Calculated properties

| Formula | Theory | d_min(adatom–W) at the lowest-energy adsorption site [angstrom] | Δz from the clean surface's topmost atom, at the most stable binding site [angstrom] | Bader charge q in the most favorable site [e] | abs(ms) of the adatom from Hirshfeld partitioning, lowest-energy adsorption site [μB] |
|---|---|---|---|---|---|
| single Ru adatom on W(110) with both in-plane lattice constants reduced by 3% | r²SCAN+rVV10 | 2.40 | 1.85 | -0.60 | 0.00 |